Compound, Space group, Case, Functional, Remark, Result
Lu6O6SeS2, "P-31m, no. 162", -, DFT (r2SCAN), -, heat of formation -3.44 eV/atom
Cr2OTeBr2, "Pmmn, no. 59", under an applied pressure of 1 GPa, PBEsol+DMFT, -, largest local d moment surviving at long times in the paramagnet 4.093 μB; largest instantaneous d-shell magnetic moment 4.198 μB
Fr2TiH6 (francium titanium hydride), "P-3m1, no. 164", -, PET-MAD-S 1.6+D3(BJ) (machine-learned potential), -, heat of formation -0.08 eV/atom
WRuNi2Ge2 (tungsten ruthenium nickel germanide), "P4mm, no. 99", -, PBEsol+DMFT, -, largest local d moment surviving at long times in the paramagnet 0.392 μB; largest instantaneous d-shell magnetic moment 1.524 μB; quasiparticle mass enhancement 1.353
CH4N2O, "P2_12_12, no. 18", -, vdW-DF-cx, -, theoretical bandgap 5.38 eV
Sr4ZnO5 (strontium zinc oxide), "I4/m, no. 87", -, MVS, doubtful, directionally averaged hole effective mass (harmonic mean) 1.493 m0
C6H12O6Re2S2, "P-1, no. 2", under an applied pressure of 4 GPa, r2SCAN+rVV10, doubtful, directionally averaged hole effective mass (harmonic mean) 3.240 m0
β-beryllia, -, "under biaxial strain of +1% in the (001) plane, other dimensions fixed", PET-OMAD-S+D3(BJ) (machine-learned potential), -, ΔE vs. the undeformed cell 1.989 meV/atom; average in-plane stress (tensile positive) 4.450 GPa
BaSBr, "Immm, no. 71", -, r2SCAN+D4, -, "theoretical direct gap Eg,dir 2.787 eV"
ordered Sn0.25Ge0.75Te, "Pmmm, no. 47", -, DFT (PBEsol), -, heat of formation -0.12 eV/atom
As4SeO7, "P-1, no. 2", -, r2SCAN+D3(BJ), doubtful: it includes the strain energy of another functional's geometry, heat of formation -1.07 eV/atom
SrTiH4 (strontium titanium hydride), "R-3m, no. 166", -, DFT (PBEsol), -, DOS within ~0.2 eV of EF 0.355 states/eV per atom; GH 36.61 GPa; Hill Young's modulus EH 94.29 GPa; single-crystal elastic constant C11 109.0 GPa; single-crystal elastic constant C12 52.70 GPa; single-crystal elastic constant C13 44.15 GPa